Compound; Space group; System; Theory; Remark; Result; experiment
Rh; Fm-3m; Ti_Rh at the unstable stacking fault along the 1/6[11-2] slip path on (111); PBEsol on r2SCAN geometries; not checked against measurements; "segregation energy at the site closest to the fault plane (negative = bound) 0.000 eV; minimum segregation energy among sites near the fault, negative if attractive -0.128 eV"; -
the aqueous cleavage of the Si-Ge bond of Si(SiH3)2(OH)-GeH3 (a cluster model of SiGe) by F⁻; -; 3 further explicit waters, etchant at 1 mol/L, associative path; ωB97M-V/C-PCM//B3LYP-D4; "this method missed its lab check; no saddle was found, so a constrained structure stands in for it"; relative free energy of TS2 at 25 °C (Si-Ge cleavage, separated reactants taken as zero) 52.9 kJ mol⁻¹; -
reaction producing YCl3(H2O) plus Y(OH)3(H2O) from Y(OH)2(OYCl2(H2O))(H2O) and HCl in aqueous medium; -; 1 mol dm⁻³ in pure water, undissociated forms, no explicit solvent; DLPNO-CCSD(T)/CBS//B3LYP-D4 plus ωB97M-V/SMD solvation; checked against only a few measurements; free-energy change ΔG from reactants to products at 25 °C -22.5 kJ mol⁻¹; -
hcp Ru (10-11)[1-210] symmetric tilt grain boundary containing F; -; one impurity atom per 0.66 nm²; r2SCAN; not checked against measurements; free-surface segregation energy, ΔE_seg^FS, relative to substitutional solute in bulk Ru, for the lowest-energy site on either fracture surface (negative = segregation favored) -5.21 eV; -
CF2* dissociation to CF* + F* at the (111) surface of copper; -; -; harmonic transition-state theory on rev-vdW-DF2; this method missed its lab check on barriers; "log10(k_1/s⁻¹), forward step, T = 200 °C 6.0; log10(k_1/s⁻¹), forward step, T = 300 °C 7.3; log10(k_1/s⁻¹), forward step, T = 400 °C 8.2; 300 °C reverse rate constant per site at unit coverages, log10(k/s⁻¹) 4.6"; -
anatase TiO2 with 2 Al for Ti and 2 Sb for Ti in 8 formula units; -; lowest arrangement found, stress-free, space group C2/m, the ideal anatase cell's axes a ≤ b; r2SCAN+rVV10; this method missed its lab check; "frequency of the a-polarised soft phonon 179 cm-1; frequency of the soft mode polarized along b 77 cm-1; soft-mode frequency along the c axis 398 cm-1; ratio of the soft-mode dielectric strength to the ionic permittivity along a 0.18; Δε_soft/ε_ion along b 0.12; soft-mode fraction of the ionic dielectric constant along c 0.18"; -
the gas-phase dissociative electron attachment e⁻ + ZnCl(dmae) → ZnCl + dmae⁻; -; dmae: 2-dimethylaminoethoxo; ωB97M-V//ωB97X-D3(BJ); not checked against measurements; thermochemical threshold at 0 K 2.50 eV; -
surface reaction CH3C(CH2)(CH3)NH2(ads) → CH3C(CH2)2NH2(ads) + H(ads) on the Mo/N-terminated (001) plane of β-Mo2N; -; -; optB88-vdW//rev-vdW-DF2; not checked against measurements; energy change of the surface reaction, each species adsorbed on its own -0.25 eV; -
amorphous In-Ga oxide (In:Ga = 1:5); -; "In atom (with a share of the trapped electrons; neighbours O at 2.19, 2.24, 2.25 and 2.55 Å; nearest metal Ga at 2.64 Å; 3.01 Å from the defect) at interstitial H (charge -1; as a hydroxyl; nearest metals Ga at 2.5 Å, In at 2.5 Å, Ga at 2.5 Å, Ga at 2.8 Å and In at 2.9 Å)"; HSE06 on r2SCAN geometries; "such values missed their lab check, which had only other elements; a learned potential made the glass; metals trap two of the electrons, and in HSE06 such forms are almost never as stable as charge +1; the sign means little, as η is near 1"; "quadrupole coupling constant C_Q of ¹¹⁵In 383 MHz; η (EFG) 0.97"; -
Rh substituting for W in amorphous Ta40W35Si25; -; averaged over sites; RPBE on r2SCAN geometries; "not checked against measurements; a learned potential made the glass; only 2 sites gave a value"; substitution energy with bulk Rh and bulk W as reference states -1.11 eV; -
the gas-phase dissociative electron attachment e⁻ + CrO2F → CrO2 + F⁻; -; -; B2GP-PLYP-D3(BJ)//ωB97X-D3(BJ); "not checked against measurements; the double hybrid and the other functionals disagree; spin-contaminated"; thermochemical threshold at 0 K -0.02 eV; -
β-Si3N4(0001) with 6.0 NH2 and 6.0 NH per nm²; -; "Si atom (in C8H11O2Si; bonded to 2 O and C, and to N of the surface) of the adsorbed product of the step N-H* + SiPh(OMe)3 → N-SiPh(OMe)2* + MeOH, coverage 0.67 per nm²"; r2SCAN+rVV10; the product may have lower forms; "shortest Si–O bond 1.64 Å; maximum bond distance r_max(Si–O) 1.65 Å; r(Si-C) 1.86 Å; Si–N bond length to the surface 1.70 Å; height above the topmost non-hydrogen atom of the adsorbate-free surface 1.7 Å"; -
elementary step MoO(OH)Br2* + H* → MoOBr2* + H2O* on Mo(110); -; -; rev-vdW-DF2; this method puts whole depositions too far uphill; energy change of the surface reaction, each species adsorbed on its own 1.42 eV; -
Hf0.5Zr0.5O2:Sc (Pca2₁, 12.5% cation-site substitution, 3.12% of O sites vacant for charge balance); -; ε_biax = +2%, (111) film, one Hf14Zr14Sc4O62 SQS, monodomain, axes: 1 long, 3 along P (P = 0 in fluorite); PBEsol; "not checked against measurements; the polar phase is strongly distorted; functionals disagree widely"; 33 component of the piezoelectric stress tensor e -0.55 C m⁻²; -
ZrAl3; I4/mmm; (103) face, outer planes as cut: Zr/Al/Zr/Al at depths of 0.0/0.5/0.9/1.3 Å, axes: 4.0 × 4.0 × 17.3 Å; rev-vdW-DF2; not checked against measurements; workfunction 3.63 eV; ZrAl3 (phase not stated): work function 3.31 eV (1400 K, approximate)
gas-phase dissociative electron attachment e⁻ + Mg(NH2)(OtBu) → Mg(OtBu)⁻ + NH2; -; -; B2GP-PLYP-D3(BJ)//ωB97X-D3(BJ); not checked against measurements; thermochemical threshold at 0 K 2.34 eV; -
freestanding (101)-oriented Hf0.5Zr0.5O2 thin film 8 cation layers thick, cut from the ferroelectric orthorhombic Pca2_1 phase; -; polar axis along c, alternating Hf and Zr planes, 4 H2O adsorbed per 37 Å² surface cell on each side; r2SCAN+rVV10; "not checked against measurements; it may have no barrier to the lower form; only metastable"; "mean bond distance from O to its 3 nearest-neighbor cations at the surface the polarization points away from 2.10 Å; average Bader charge of 3-fold cation-coordinated oxygen at the negatively polarized surface -1.31 e; mean metal–OH distance for OH bonded to 1 metal atom at the negative polar face 2.08 Å; ⟨q_Bader⟩ for OH coordinated by 1 cation on the negative polar face -0.67 e; ⟨d(M–OH)⟩ for μ_2-OH on the P− face 2.15 Å; average net Bader charge of 2-fold cation-coordinated OH at the negative polar surface -0.69 e"; -
Sb in place of one Co atom 0.7 Å below the Si-terminated CoSi2(111) surface; -; Sb relaxes off the site; r2SCAN+rVV10 on rescaled rev-vdW-DF2 geometries; "the same calculation in rev-vdW-DF2 missed its lab check on pure metals; the thin clean slab is slightly more stable with its upper planes slid; reference state: metastable, as a structure with a displaced host atom lies lower"; energy change on moving the impurity to this site from an equivalent site 3.8 Å below the surface -2.87 eV; -
the gas-phase oxidative addition RhCl(CO) + CH3CH2I → Rh(C2H5)ClI(CO); -; -; PBE0-D3(BJ)//ωB97X-D3(BJ); "the same calculation in ωB97M-V missed its lab check on activation energies; backside and radical paths weren't searched"; ΔH‡(298 K) relative to separated reactants on the singlet surface -40.6 kJ mol⁻¹; -
an isolated pair of neutral Zr and Pb atoms; -; lowest electronic state found, classical scattering by the repulsive part of the potential, by centre-of-mass energy; scalar-relativistic CCSD(T); "not checked against measurements; less sure, as one determinant describes the pair poorly"; "σ_m at 100 eV 5.79 Å²; σ_m at 300 eV 3.66 Å²; σ_m at 1000 eV 2.08 Å²; σ_m at 3000 eV 1.15 Å²"; -
diamond (C); -; Zn(i) center, 1 × 10²⁰ cm⁻³ defects in the -1 charge state, 1 unpaired electron each, excluding scattering by free carriers; PBEsol (partly with r2SCAN force constants) + T-matrix and Boltzmann transport; "the same calculation in r2SCAN missed its lab check on dopants that give free carriers; leaves out scattering by the defect's spin or reorientation; from a small supercell, whose images affect the defect strongly"; lattice thermal conductivity at 300 K with defect scattering from force-constant changes only (defect mass neglected) 703 W/m·K; -
the reaction CF3CO* → CF2CO* + F* on Ir(211); -; -; RPBE//rev-vdW-DF2; -; E_a from the adsorbed reactant 1.28 eV; -
O atom transfer from adsorbed OSiO to the Si-terminated TaSi2(10-12) surface, leaving SiO*; -; -; optB88-vdW//rev-vdW-DF2; "not checked against measurements; the surface itself rearranges"; energy change of the surface reaction, each species adsorbed on its own -0.30 eV; -
zinc-blende GaAs; F-43m; V(As) center, charge +2, spin 1/2, about C3v symmetry, nucleus: Ga with 4 As at 2.45 to 2.46 Å, 7.83 Å from the atom with the most spin, mean of 6 alike; PBEsol on HSE06 geometries; "this charge is never the stable one; rough, as it's sensitive to the k-mesh; the isotropic part lacks core polarization"; "isotropic hyperfine parameter a(⁶⁹Ga) 14.7 MHz; axial hyperfine coupling constant b of ⁶⁹Ga (with A∥ = a + 2b) 0.45 MHz"; -